First-principles data

crystal  system  functional  remark  result
zircon-type HfO4Si  hydrogen-vacancy pair (H_i–Vac_O), charge +1, atom: Si with 1 H at 1.52 Å and 3 O at 1.61 Å, 1.5 Å from the defect  r2SCAN ΔSCF  such values missed their lab check; the H fills the vacancy; the frozen core may make Si's shifts 10 to 20% too large  Si 2p binding energy shift with respect to the pristine bulk 0.42 eV; initial-state term of ΔEB(Si 2p) (defective minus perfect crystal) 0.57 eV; final-state contribution to the Si 2p core-level shift relative to the perfect crystal -0.15 eV
4H-CSi  phosphorus-beryllium pair (PC–BeSi), 4H polytype, charge +1, on the Si site with 4 C at 1.89 to 1.90 Å and the C site with 4 Si at 1.89 Å, atom: Si with 3 C at 1.85 to 1.88 Å and 1 P at 2.19 Å, 2.2 Å from the defect  PBEsol ΔSCF on r2SCAN geometries  such values missed their lab check; the ground state's spin is unsure; the frozen core may make Si's shifts 10 to 20% too large; less sure, as charge may have moved towards the hole  silicon 2p core-electron binding energy minus its value at the same site in the defect-free lattice 0.25 eV; Si 2p binding energy minus its site-averaged value in the defect-free lattice 0.27 eV